Compound & Case & Functional & Remark & lg(r_net / s⁻¹) per site, competing pathways excluded, T = 150 °C & lg(r_net / s⁻¹) per site, competing pathways excluded, T = 250 °C & lg(r_net / s⁻¹) per site, competing pathways excluded, T = 350 °C \\
\hline
amorphous SiO2 with 4.1 OH per nm² & reaction O-H* + Hf(NMe2)4 → O-Hf(NMe2)3* + HNMe2 (Hf(NMe2)4 = tetrakis(dimethylamido)hafnium) at a full inhibitor layer of pivalic acid (bound by tBuCOOH + OH* → C5H9O2* + H2O; 2.8 per nm²), 1.45 nm² cell, gas at 10 Pa & transition-state theory on HSE06-D3(BJ)//r2SCAN+rVV10 & not checked against measurements; an unconfirmed saddle; one patch of a glass that a learned potential made; the slab has a lower form; with estimated vibrations & -7.2 & -7.3 & -7.3 \\
a-Si₃N₄ with 4.3 NH₂/nm² and 4.3 NH/nm² & reaction N-H* + Hf(MeCp)2Me2 → N-Hf(MeCp)2Me* + CH4 (Hf(MeCp)2Me2 = dimethylbis(methylcyclopentadienyl)hafnium) at a full inhibitor layer of acetic acid (bound by AcOH + NH2* → C2H3O2* + NH3; 4.3 per nm²), in-plane cell area 1.16 nm², pressure of the gas 10 Pa & transition-state theory on HSE06-D3(BJ)//r2SCAN+rVV10 & not checked against measurements; a spectator ligand has slipped on or left its metal; its edge-sharing tetrahedra may be unusually reactive; one patch of a glass that a learned potential made; the slab has a lower form; with estimated vibrations & -24.9 & -20.8 & -17.9 \\